{"compound": "hydroxylated (101) face of α-cristobalite SiO2 with 4.9 OH nm⁻² present as single silanols", "system": "band of the Si-O stretch of OH bonded to Mg and Si (3 modes per cell) at the reacting site after the step Mg-O-H* + HfCl4 → Mg-O-HfCl3* + HCl (earlier: MgCp2 binds at O-H and loses Cp as CpH, then H2O replaces the grafted group's Cp with OH, releasing CpH), 1.6 nm² supercell", "method": "rev-vdW-DF2", "remark": "such values missed their lab check in r2SCAN+rVV10; the product may have lower forms", "harmonic wavenumber (intensity-weighted mean) [cm-1]": 867}